Calculated properties

formula	symmetry	system	functional	remark	formation energy [eV]
Zr₂TiRuN₄	P2₁/m	neutral Zr vacancy (site 2 of 2), supercell size: 32 atoms, reference: pure elements	DFT (r2SCAN)	-	3.44
MgPbSe₂	P1̄	neutral Se vacancy (next to 3 Mg and 3 Pb), supercell size: 32 atoms, reference: pure elements	DFT-PBEsol	-	2.45
Pd5CuSe8	I-4m2	neutral Se vacancy (next to 1 Cu and 3 Pd), 28-atom cell, from the pure elements	DFT (r2SCAN)	-	1.24
NaYCoWO6	P21	neutral Y vacancy, 40-atom cell, from the pure elements	DFT-PBEsol	doubtful	7.96
Zr4GaPN2	P-6m2	neutral P interstitial, 32-atom cell, from the pure elements	hybrid DFT (HSE06)	doubtful: it includes the strain energy of another functional's geometry	-0.26
In₃GaAl₃N₇	R3m	neutral In vacancy (site 3 of 3), supercell size: 42 atoms, reference: pure elements	DFT (LDA)	doubtful: it includes the strain energy of another functional's geometry	6.37
La₈P₃Se₅	R3̄m	neutral Se vacancy (site 2 of 3), supercell size: 32 atoms, reference: pure elements	MACE-MPA-0 (machine-learned potential)	-	4.67
CdZn₅SSe₅	P3m1	neutral Se vacancy (site 5 of 5), supercell size: 36 atoms, reference: pure elements	DFT-PBEsol	-	3.29
IrInO4	P21/c	neutral In-on-Ir antisite, 24-atom cell, from the pure elements	r²SCAN+rVV10	-	-0.47
BaAlGeF	P4/nmm	neutral Cu at an interstitial site, supercell size: 32 atoms, reference: pure elements	SevenNet-0 (machine-learned potential)	-	1.05
MgVCo2	P4/mmm	neutral Mg vacancy, 32-atom cell, from the pure elements	DFT-PBEsol	-	2.18
Ga₂Al₂BAs₅	Cm	neutral native B interstitial, supercell size: 30 atoms, reference: pure elements	hybrid DFT (HSE06)	doubtful: it includes the strain energy of another functional's geometry	2.07
AuCu	Pmma	neutral Au-on-Cu antisite, Cu-rich environment, 32 atoms per supercell	DFT-PBEsol	-	0.45
ZrTiSe₂Te₂	P3m1	neutral Zr vacancy, supercell size: 24 atoms, reference: pure elements	r²SCAN+D3(BJ)	-	5.37
AgInSeO₅	C2/c	neutral Se vacancy, supercell size: 32 atoms, reference: pure elements	MACE-MPA-0 (machine-learned potential)	-	7.14
Zr4SiC2	P21/m	neutral Zr vacancy (4-fold site), 28-atom cell, from the pure elements	DFT-PBEsol	-	6.35
YSc₄AlN₆	P3m1	neutral Y-on-Al antisite, supercell size: 48 atoms, reference: pure elements	DFT-PBEsol	-	-0.21
CoSi₄	P3₁21	neutral Co vacancy, Si-rich environment, 30 atoms per supercell	DFT-PBEsol	-	2.06
YAgZrS4	Imma	neutral H interstitial, 28-atom cell, from the pure elements	DFT (LDA)	doubtful: it includes the strain energy of another functional's geometry	0.51
RhPt₂	I4/mmm	neutral Rh vacancy, Pt-rich environment, 27 atoms per supercell	r²SCAN+D3(BJ)	-	0.80
RbH₄VO₂F₄	C2/c	neutral native H interstitial, supercell size: 24 atoms, reference: pure elements	WC	doubtful: it includes the strain energy of another functional's geometry	1.37
Zr₂Ti₃CrN₆	Amm2	neutral Ti vacancy (site 3 of 3), supercell size: 24 atoms, reference: pure elements	MACE-MPA-0 (machine-learned potential)	-	3.06
Rb₂Mn₃S₄	C2/m	neutral Mn vacancy (site 1 of 2), supercell size: 36 atoms, reference: pure elements	DFT-PBEsol	not the ground state	0.49
K₂TiS₃	C2/c	neutral S vacancy (6-fold site), supercell size: 24 atoms, reference: pure elements	LAK	doubtful: it includes the strain energy of another functional's geometry	3.08
V₄AuAlC₂	P6̄m2	neutral C vacancy, supercell size: 32 atoms, reference: pure elements	DFT-PBEsol	-	2.89
CdHgZn₂S₄	Pm	neutral Zn-on-Cd antisite, supercell size: 32 atoms, reference: pure elements	r²SCAN+SOC	doubtful: it includes the strain energy of another functional's geometry	-0.36
Y4SiSbTe2	P2/m	neutral Si-on-Te antisite (site 1 of 2), 32-atom cell, from the pure elements	DFT (r2SCAN)	-	1.62
MnFe2Co3Ni6	P2/m	neutral Fe-on-Co antisite (next to 4 Co, 2 Fe, 2 Mn and 4 Ni), 24-atom cell, from the pure elements	hybrid DFT (HSE06)	doubtful: it includes the strain energy of another functional's geometry	0.17
Ni₃Au₂CuSn₆	P3̄m1	neutral Cu-on-Sn antisite (site 2 of 3), supercell size: 36 atoms, reference: pure elements	DFT-PBEsol	doubtful	1.43
Pt₇Cu₄	P1̄	neutral Cu vacancy (site 1 of 2), Cu-rich environment, 33 atoms per supercell	SevenNet-0 (machine-learned potential)	-	1.13
ordered Hf₁.₅Zr₀.₅Rh	P4/mmm	neutral Hf vacancy (13-fold site), supercell size: 24 atoms, reference: pure elements	DFT-PBEsol	-	2.68
ScZrSi	P4/nmm	neutral Sc vacancy, supercell size: 24 atoms, reference: pure elements	DFT-PBEsol	-	3.80